Computed values

PBE run on SnGeSi2O8 (P3m1, no. 156) finished: calculated energy band gap = 3.1 eV
MACE-MPA-0 (machine-learned potential) run on Ti3Pt3GeSi2 (P-6) finished: E_form = -0.9 eV/atom
PBEsol run on C15 KBi2, +3.6% biaxial strain in the (001) plane (remark: doubtful: the k-mesh, or the interpolation on it, may be too coarse) finished: mean atomic volume = 36 A^3/atom
PBE run on Ga5AsSb4 (Imm2), -1.5% uniaxial strain along [100] finished: longest Sb bond length in the first coordination shell = 2.693 Å, mean strain normal to the load axis = 0.338 %